r2SCAN+rVV10 run on amorphous Te₀.₄₉S₀.₂₉As₀.₂₂ (remark: a learned potential made the glass; its conductivities tend to be high) finished: glass-limit thermal conductivity at 300 K from Cahill's formula = 0.26 W/mK, high-T Cahill-Watson-Pohl minimum thermal conductivity = 0.26 W/mK, longitudinal acoustic velocity = 2.27 km s⁻¹, vT = 1.23 km s⁻¹
r2SCAN+rVV10 run on amorphous ZnGaInOx (Zn:Ga:In = 67:25:8) (remark: a learned potential made the glass) finished: glass-limit thermal conductivity at 300 K from Cahill's formula = 0.93 W/mK, high-T Cahill-Watson-Pohl minimum thermal conductivity = 1.0 W/mK, longitudinal acoustic velocity = 5.01 km s⁻¹, vT = 2.47 km s⁻¹